Calculated properties

* unsupported 6-cation-layer (100) slab cleaved from ferroelectric o-Hf0.5Zr0.5O2 (Pca21), polar axis c, Hf and Zr in alternate planes, 1×2 cell, bare, doped with 1 Si for Hf per 51 Å² cell, dopants in the outermost cation layer at the face with the lower vacuum level before doping: r²SCAN on r²SCAN+rVV10 geometries (remark: not checked against measurements; the doped film is only metastable) silicon doping energy ΔE for film + SiO2 (α-cristobalite) → doped film + HfO2 (monoclinic) -0.064 eV per Si, change in the vacuum-level step ΔE_vac due to doping (high-E_vac minus low-E_vac surface, labeled before doping) 0.05 eV
* substrate-free HfO2 film 6 cation layers thick, cut parallel to the (101) plane of the tetragonal P42/nmc crystal, indexed on a 3.6 × 3.6 × 5.2 Å cell, 1×2 cell, bare, doped with 1 Si for Hf per 89 Å² cell, dopants in the second cation layer: PBEsol on r²SCAN+rVV10 geometries (remark: not checked against measurements) silicon doping energy ΔE for film + SiO2 (α-cristobalite) → doped film + HfO2 (monoclinic) 0.502 eV per Si, change in the vacuum level difference across the slab relative to the undoped slab (surface closer to the dopants minus surface farther away) -0.01 eV